Calculated properties

According to DFT-r2SCAN, In₂Pd₂Mg [P4/mbm, #127] has a 4d-projected local density of states at the Fermi level per eV per palladium atom of 0.10, a 5s-projected local density of states at the Fermi level per eV per indium atom of 0.040 and a 5p-projected local density of states at the Fermi level per eV per indium atom of 0.28. At the DFT-r2SCAN level, Sn₃AgY₂ [Fmmm, #69] shows a 4d-projected local density of states at the Fermi level per eV per yttrium atom of 0.54, a 4d-projected local density of states at the Fermi level per eV per silver atom of 0.040, a 5s-projected local density of states at the Fermi level per eV per tin atom of 0.060 and a 5p-projected local density of states at the Fermi level per eV per tin atom of 0.25. At the r2SCAN+rVV10 level, SnY₄S₂ [Cmcm, #63] shows a 4d-projected local density of states at the Fermi level per eV per yttrium atom of 1.03, a 5s-projected local density of states at the Fermi level per eV per tin atom of 0.007, a 5p-projected local density of states at the Fermi level per eV per tin atom of 0.23 and a 3p-projected local density of states at the Fermi level per eV per sulfur atom of 0.080. At the DFT-r2SCAN level, Zn₂Ag₄Sr [I4/mmm, #139] shows a 4d-projected local density of states at the Fermi level per eV per strontium atom of 0.69, a 4d-projected local density of states at the Fermi level per eV per silver atom of 0.035 and a 3d-projected local density of states at the Fermi level per eV per zinc atom of 0.006. At the r2SCAN+rVV10 level, PdCoLa₄I₂ [P2/m, #10] shows a 5d-projected local density of states at the Fermi level per eV per lanthanum atom of 0.86, a 4f-projected local density of states at the Fermi level per eV per lanthanum atom of 0.088, a 3d-projected local density of states at the Fermi level per eV per cobalt atom of 0.10, a 4d-projected local density of states at the Fermi level per eV per palladium atom of 0.034 and a 5p-projected local density of states at the Fermi level per eV per iodine atom of 0.042. At the DFT-r2SCAN level, Ga₂AuSc₂ [P4/mbm, #127] shows a 3d-projected local density of states at the Fermi level per eV per scandium atom of 0.85, a 5d-projected local density of states at the Fermi level per eV per gold atom of 0.10, a 4s-projected local density of states at the Fermi level per eV per gallium atom of 0.025 and a 4p-projected local density of states at the Fermi level per eV per gallium atom of 0.21. At the DFT-r2SCAN level, Ni₂MoWP₄ [P6̄m2, #187] shows a 5d-projected local density of states at the Fermi level per eV per tungsten atom of 0.30, a 4d-projected local density of states at the Fermi level per eV per molybdenum atom of 0.37, a 3d-projected local density of states at the Fermi level per eV per nickel atom of 0.30 and a 3p-projected local density of states at the Fermi level per eV per phosphorus atom of 0.12. According to DFT-r2SCAN, AuRu₂Sc₈ [Imm2, #44] has a 3d-projected local density of states at the Fermi level per eV per scandium atom of 0.70, a 4d-projected local density of states at the Fermi level per eV per ruthenium atom of 0.20 and a 5d-projected local density of states at the Fermi level per eV per gold atom of 0.053. According to DFT-r2SCAN, In₂Ni₉Ta [P4/mmm, #123] has a 5d-projected local density of states at the Fermi level per eV per tantalum atom of 0.12, a 3d-projected local density of states at the Fermi level per eV per nickel atom of 0.64, a 5s-projected local density of states at the Fermi level per eV per indium atom of 0.051 and a 5p-projected local density of states at the Fermi level per eV per indium atom of 0.095. According to DFT-r2SCAN, RhSc₃ [Immm, #71] has a 3d-projected local density of states at the Fermi level per eV per scandium atom of 0.85 and a 4d-projected local density of states at the Fermi level per eV per rhodium atom of 0.23. According to DFT-r2SCAN, Mg₂Sc₁₃ [P1̄, #2] has a 3d-projected local density of states at the Fermi level per eV per scandium atom of 1.05. According to DFT-r2SCAN, ScTa4B6 [Cmmm] has a 3d-projected local density of states at the Fermi level per eV per scandium atom of 0.24, a 5d-projected local density of states at the Fermi level per eV per tantalum atom of 0.32 and a 2p-projected local density of states at the Fermi level per eV per boron atom of 0.045. According to DFT-r2SCAN, Fe₃Ti₂ [I4/mmm, #139] has a 3d-projected local density of states at the Fermi level per eV per titanium atom of 0.44 and a 3d-projected local density of states at the Fermi level per eV per iron atom of 0.58. At the DFT-r2SCAN level, Ga₄PtRhY₂ [Amm2, #38] shows a 4d-projected local density of states at the Fermi level per eV per yttrium atom of 0.72, a 4d-projected local density of states at the Fermi level per eV per rhodium atom of 0.49, a 5d-projected local density of states at the Fermi level per eV per platinum atom of 0.22, a 4s-projected local density of states at the Fermi level per eV per gallium atom of 0.038 and a 4p-projected local density of states at the Fermi level per eV per gallium atom of 0.36. According to DFT-r2SCAN, ZnNiYSi₂ [I4̄m2, #119] has a 4d-projected local density of states at the Fermi level per eV per yttrium atom of 0.35, a 3d-projected local density of states at the Fermi level per eV per nickel atom of 0.29, a 3d-projected local density of states at the Fermi level per eV per zinc atom of 0.011 and a 3p-projected local density of states at the Fermi level per eV per silicon atom of 0.16. At the DFT-r2SCAN level, AlGa₄Zn₃Ca₂ [P4̄m2, #115] shows a 3d-projected local density of states at the Fermi level per eV per calcium atom of 0.28, a 3d-projected local density of states at the Fermi level per eV per zinc atom of 0.013, a 4s-projected local density of states at the Fermi level per eV per gallium atom of 0.038, a 4p-projected local density of states at the Fermi level per eV per gallium atom of 0.41 and a 3p-projected local density of states at the Fermi level per eV per aluminum atom of 0.13. At the DFT-r2SCAN level, Sn₂Li₇ [Cmmm, #65] shows a 5s-projected local density of states at the Fermi level per eV per tin atom of 0.013 and a 5p-projected local density of states at the Fermi level per eV per tin atom of 0.32. At the DFT-r2SCAN level, Ga₂ZnNi₂ [P4/mbm, #127] shows a 3d-projected local density of states at the Fermi level per eV per nickel atom of 0.25, a 3d-projected local density of states at the Fermi level per eV per zinc atom of 0.005, a 4s-projected local density of states at the Fermi level per eV per gallium atom of 0.029 and a 4p-projected local density of states at the Fermi level per eV per gallium atom of 0.17. At the DFT-r2SCAN level, Au₃Zr₅ [P4/mmm, #123] shows a 4d-projected local density of states at the Fermi level per eV per zirconium atom of 0.63 and a 5d-projected local density of states at the Fermi level per eV per gold atom of 0.088. At the DFT-r2SCAN level, In₂Zn₉Y₃ [Immm, #71] shows a 4d-projected local density of states at the Fermi level per eV per yttrium atom of 0.91, a 3d-projected local density of states at the Fermi level per eV per zinc atom of 0.010, a 5s-projected local density of states at the Fermi level per eV per indium atom of 0.040 and a 5p-projected local density of states at the Fermi level per eV per indium atom of 0.33. At the r2SCAN+U+rVV10 level, Cu₂Li₂CsBr₆ [C2/m, #12] shows a 3d-projected local density of states at the Fermi level per eV per copper atom of 0.27 and a 4p-projected local density of states at the Fermi level per eV per bromine atom of 0.10. At the DFT-r2SCAN level, Pd₈FeMn₂ [C2/m, #12] shows a 3d-projected local density of states at the Fermi level per eV per manganese atom of 0.13, a 3d-projected local density of states at the Fermi level per eV per iron atom of 0.70 and a 4d-projected local density of states at the Fermi level per eV per palladium atom of 0.34. According to DFT-r2SCAN, rock-salt YSe [Fm-3m] has a 4d-projected local density of states at the Fermi level per eV per yttrium atom of 0.83 and a 4p-projected local density of states at the Fermi level per eV per selenium atom of 0.080. According to DFT-r2SCAN, Al₁₃Au₉Sr₄ [P6̄m2, #187] has a 4d-projected local density of states at the Fermi level per eV per strontium atom of 0.42, a 5d-projected local density of states at the Fermi level per eV per gold atom of 0.079 and a 3p-projected local density of states at the Fermi level per eV per aluminum atom of 0.36. At the DFT-r2SCAN level, Ir₃Rh₁₃ [Amm2, #38] shows a 4d-projected local density of states at the Fermi level per eV per rhodium atom of 1.42 and a 5d-projected local density of states at the Fermi level per eV per iridium atom of 1.04. At the DFT-r2SCAN level, Zr2Ta3Rh [P63/mmc] shows a 4d-projected local density of states at the Fermi level per eV per zirconium atom of 0.51, a 5d-projected local density of states at the Fermi level per eV per tantalum atom of 0.55 and a 4d-projected local density of states at the Fermi level per eV per rhodium atom of 0.38. At the DFT-r2SCAN level, Sn₄Rh₂Pr [Pnma, #62] shows a 5d-projected local density of states at the Fermi level per eV per praseodymium atom of 0.42, a 4d-projected local density of states at the Fermi level per eV per rhodium atom of 0.32, a 5s-projected local density of states at the Fermi level per eV per tin atom of 0.054 and a 5p-projected local density of states at the Fermi level per eV per tin atom of 0.18. According to DFT-r2SCAN, Zn₆AuIr₅ [Immm, #71] has a 5d-projected local density of states at the Fermi level per eV per iridium atom of 0.55, a 5d-projected local density of states at the Fermi level per eV per gold atom of 0.11 and a 3d-projected local density of states at the Fermi level per eV per zinc atom of 0.020. According to DFT-r2SCAN, Ru₃YSi₇ [R3̄c, #167] has a 4d-projected local density of states at the Fermi level per eV per yttrium atom of 0.48, a 4d-projected local density of states at the Fermi level per eV per ruthenium atom of 0.55 and a 3p-projected local density of states at the Fermi level per eV per silicon atom of 0.30. According to DFT-r2SCAN, HoCd [Pm-3m] has a 5d-projected local density of states at the Fermi level per eV per holmium atom of 1.29 and a 4d-projected local density of states at the Fermi level per eV per cadmium atom of 0.024. According to DFT-r2SCAN, ScCo4P2 [P42/mnm] has a 3d-projected local density of states at the Fermi level per eV per scandium atom of 0.31, a 3d-projected local density of states at the Fermi level per eV per cobalt atom of 0.55 and a 3p-projected local density of states at the Fermi level per eV per phosphorus atom of 0.17. At the DFT-r2SCAN level, Ga₂Ra [P6/mmm, #191] shows a 6d-projected local density of states at the Fermi level per eV per radium atom of 0.56, a 4s-projected local density of states at the Fermi level per eV per gallium atom of 0.005 and a 4p-projected local density of states at the Fermi level per eV per gallium atom of 0.58.